Simulation summary

uncovered (110) face of tantalum, surface Ta atom (bonded to 10 Ta, and to Cl of the adsorbate; 0.1 Å above the adsorbate-free surface's top heavy atom; one of 4 alike) beside reacted BCl3 (split into BCl (on Ta) and 2 × Cl (on Ta)), θ = 0.81 nm⁻² by r2SCAN on r2SCAN+rVV10 geometries (remark: other products may be lower) => atoms-in-molecules (AIM) charge on Ta in the ground state 0.08 e, final-state Bader charge of Ta, including the core-hole charge -0.59 e, range of initial-state Ta 4f7/2 core-level shifts among like atoms (max − min) 0.10 eV